DFT results

bixbyite diindium trioxide (Ia-3), point defect Cu_{In}, ground-state structure at each charge state q
functional: HSE06
remark: the spin is unsure; the supercell may bias an open shell's anisotropy; not checked against measurements
transition level above the valence band top at a hydrostatic volume change of -1.5% (+1/0): 0.268 eV
transition level above the valence band top at a hydrostatic volume change of +1.5% (+1/0): 0.335 eV
transition level above the valence band top at -2% biaxial strain in the (001) plane in the most favourable orientation (+1/0): 0.322 eV
transition level above the valence band top at +2% biaxial strain in the (001) plane in the most favourable orientation (+1/0): 0.383 eV
transition level above the valence band top at -1% strain under uniaxial stress along [110] in the most favourable orientation (+1/0): 0.293 eV
transition level above the valence band top at +1% strain under uniaxial stress along [110] in the most favourable orientation (+1/0): 0.312 eV

gas-phase reaction [BH2F]2 → 2 BH2F
functional: a collision-limit estimate on ωB97M(2)//PBE0-D3(BJ)
remark: not checked against measurements
log10 of an upper bound on the high-pressure rate constant in s⁻¹ (200 °C): 11.9
log10 of an upper bound on the high-pressure rate constant in s⁻¹ (300 °C): 13.0

clean Ru(0001), reaction [C5H7O2]* + Ru(PhEt)(Et-chd) → [C5H7O2]Ru(PhEt)* + Et-chd (Ru(PhEt)(Et-chd) = (1-ethyl-1,4-cyclohexadiene)(ethylbenzene)ruthenium) at a full inhibitor layer of acetylacetone (enol) (bound by Hacac → C5H7O2* + ½ H2; 2.5 per nm²), less one molecule per cell,, in-plane cell area 1.57 nm²
functional: r²SCAN+rVV10
remark: not checked against measurements; other bonds change too
reaction energy (from the separated reactants to the separated products): -0.87 eV

F_O defect in a-Ga-Zn-O (Ga/Zn = 1/2), parent site O, CN = 4: Ga 1.92 Å, Zn 1.96 Å, Zn 1.99 Å, Zn 2.09 Å, Fermi level: CBM, references: ½F2, ½O2
functional: r²SCAN
remark: a learned potential made the glass; not checked against measurements; one site in one model; the ion has left its site, so it's more like an interstitial near a neutral vacancy; includes a lasting rearrangement of the glass
formation energy (charge -1): -0.24 eV

SiGe (F-43m) with P replacing 1.56% of the Si atoms (3.7×10²⁰ cm⁻³), ordered alloy supercell, periodic charge-neutral doping, pristine r2SCAN lattice constants, SOC not included
functional: HSE06 on r²SCAN geometries
remark: not checked against measurements
Fermi level above the conduction band edge (undoped host with as many electrons in jellium): 0.156 eV

β-Si3N4(0001), surface coverage 6.0 NH2 nm⁻² and 6.0 NH nm⁻², reaction N-H* + WF6 → N-WF5* + HF (first ligand exchange), in-plane supercell area 1.50 nm²
functional: transition-state theory on ωB97M-V//r²SCAN+rVV10
remark: r2SCAN+rVV10 missed its lab check on barriers; other bonds change too
log10 of the rate constant of crossing the barrier in s⁻¹ (from the adsorbed state, 300 °C): 4.4
log10 of the rate constant of crossing the barrier in s⁻¹ (from the adsorbed state, 400 °C): 5.7

amorphous Al2O3 with 7.2 OH groups/nm², surface O atom (bonded to H and Al, and to B of the adsorbate; 0.2 Å below the adsorbate-free surface's top heavy atom) beside intact adsorbed BH3, 0.90 nm⁻² coverage
functional: HSE06 ΔSCF on r²SCAN+rVV10 geometries
remark: its lab check passed, but had no case like this; one small patch, and a learned potential made the glass; the surface is metastable, as it has a lower form; a bond of the surface opens
core-level O 1s binding energy (from the vacuum level of the adsorbate-free surface, calibrated to one measured line): 538.20 eV
core-level O 1s binding-energy shift (relative to the substrate's own line): 2.21 eV

substitutional N at the O site in amorphous InGaZnO4, parent site O, CN = 3: Ga (1.86 Å), Zn (1.97 Å), In (2.21 Å)
functional: HISS
remark: a learned potential made the glass; not checked against measurements, and a related check on crystals missed; one site in one model
reaction energy of filling the O vacancy (negative if favourable) (from ½N2, charge 0 when empty and -1 when filled, Fermi level at the conduction band minimum): -0.47 eV
reaction energy of filling the O vacancy (negative if favourable) (from ½N2, charge +2 when empty and -1 when filled, Fermi level at the conduction band minimum): -1.23 eV

CH2CHCHCH2 adsorbed on Si-terminated tetragonal MoSi2(112)
functional: detailed balance with unit sticking on r²SCAN+rVV10//rev-vdW-DF2
remark: the same calculation in rev-vdW-DF2 missed its lab check on binding energies
log10 of the desorption rate constant in s⁻¹ (200 °C): -7.3
log10 of the desorption rate constant in s⁻¹ (300 °C): -2.9
log10 of the desorption rate constant in s⁻¹ (400 °C): 0.2

SrSnO3 perovskite, monodomain Pnma crystal, T = 0 K, strain clamped at the stress-free state, pseudocubic axes with a ≤ b ≤ c
functional: LDA
lowest principal static permittivity: 14.8
middle principal static permittivity: 16.4
highest principal static permittivity: 16.8

Rh_3 adsorbed on TMS-functionalized α-cristobalite SiO2(101) (2.4 O-TMS and 2.4 OH groups per nm²), lowest-energy non-flat-lying structure
functional: r²SCAN+rVV10
remark: an atom lies within the surface
shortest Rh-Rh distance within the cluster: 2.34 Å
shortest distance to a surface H atom: 2.10 Å
net Bader charge on the cluster: 0.09 e
net Hirshfeld spin moment on the cluster: 3.0 μB
adhesion energy against the free cluster frozen in this shape (positive if bound): 2.07 eV

Rh self-diffusion along the coincidence interface of Rh(111) with two sheets of graphene, 13 surface cells on 16 of graphene, rotated 13.9°, with graphene strained by -1.6% and -1.6%
functional: rev-vdW-DF2
remark: the same calculation in r2SCAN missed its lab check; an idealized interface
activation energy including any defect formation (along [-101]): 1.92 eV
activation energy including any defect formation (along [1-21]): 1.92 eV
activation energy in the easiest direction minus the bulk's: -1.88 eV